Computed values

PdIrSe2 (space group P42/m) / DFT-r2SCAN / calculated density 9.69 g/cm3 / ΔE vs. competing phases 207 meV per atom / cohesive energy 4.21 eV/atom / DOS at E_F 0.54 per eV per atom
HfMnH3 (space group Cmcm, no. 63) / DFT-r2SCAN / calculated density 9.93 g/cm3 / cohesive energy 3.60 eV/atom / DOS at E_F 0.14 per eV per atom
LuAuAl (space group P-62m) / DFT-r2SCAN / calculated density 11.16 g/cm3 / cohesive energy 4.63 eV/atom / DOS at E_F 0.48 per eV per atom
HgAuF4 (space group P-1, no. 2) / DFT-r2SCAN / calculated density 7.50 g/cm3 / cohesive energy 2.51 eV/atom
ordered Sr0.5Ca0.5Se (space group R-3m, no. 166) / r2SCAN+rVV10 / calculated density 4.23 g/cm3 / ΔE vs. competing phases 10 meV per atom / cohesive energy 4.74 eV/atom
RbSc(SO4)2 (space group C2/m, no. 12) / DFT-r2SCAN / calculated density 2.85 g/cm3 / ΔE vs. competing phases -22 meV per atom / cohesive energy 5.00 eV/atom
Ba2Bi3 (space group Pmmm, no. 47) / DFT-PBE / calculated density 7.33 g/cm3 / cohesive energy 2.99 eV/atom / DOS at E_F 0.55 per eV per atom
Cs2AgF6 (space group Cmc21) / r2SCAN+rVV10 / calculated density 4.78 g/cm3 / ΔE vs. competing phases -60 meV per atom / cohesive energy 3.19 eV/atom